First-principles data

When an O atom (bonded to 1 In, 1 Ga and 2 Zn; 3.19 Å from the defect) at interstitial H (charge -1; as a hydroxyl; nearest metals In at 2.5 Å, Ga at 2.6 Å, Ga at 2.7 Å, In at 2.8 Å and Ga at 2.9 Å) in a-InGaZnO4 is calculated with HSE06 on r2SCAN geometries (remark: such values missed their lab check; a learned potential made the glass; metals trap two of the electrons, and in HSE06 such forms are almost never as stable as charge +1; the sign means little, as η is near 1), the C_Q(¹⁷O) is 4.10 MHz.